DFT results

AlIr2TiSr (I-4m2, #119) | r2SCAN | EFG V_zz (Ir): -20.9 ×10²¹ V/m² | (V_xx − V_yy)/V_zz at the Ir site: 0.90 | modulus of the iridium nuclear quadrupole coupling e²Qq/h: 412 MHz | highest Ir NQR frequency: 233 MHz
Fe2CoCsCl8 (P-1, #2) | HSE06 | largest absolute integrated magnetization in any Fe atomic sphere: 4.05 Bohr magnetons | largest absolute integrated magnetization in any Co atomic sphere: 2.67 Bohr magnetons | largest absolute integrated magnetization in any Cl atomic sphere: 0.18 Bohr magnetons
CaLa4Zn (P4/mmm) | r2SCAN | EFG V_zz (Ca): -0.74 ×10²¹ V/m² | (V_xx − V_yy)/V_zz at the Ca site: 0.73 | modulus of the calcium nuclear quadrupole coupling e²Qq/h: 0.726 MHz | highest Ca NQR frequency: 0.147 MHz | EFG V_zz (Zn): -1.55 ×10²¹ V/m² | (V_xx − V_yy)/V_zz at the Zn site: 0.36
BaPF (Cmcm, #63) | r2SCAN | visible transmittance T_vis at a film thickness of 10 nm: 85 %